hydroxylated α-cristobalite SiO₂(101) (4.9 OH/nm², single silanols), etch step (*NH)(*O)2SiF + HF(g) + H2O(g) → (*NH)(*O)SiF2 + *OH + H2O(g) (HF breaking the Si-O back bond, with H2O as the proton's relay; NH in place of one of the site's O neighbours), 1.63 nm² cell; RPBE//r2SCAN+rVV10 (remark: r2SCAN+rVV10 missed its lab check on barriers); activation energy Ea with respect to the adsorbed reactant state 1.65 eV; ΔE‡ measured from the separated reactants 0.89 eV; transition-state energy relative to the adsorbed products 0.75 eV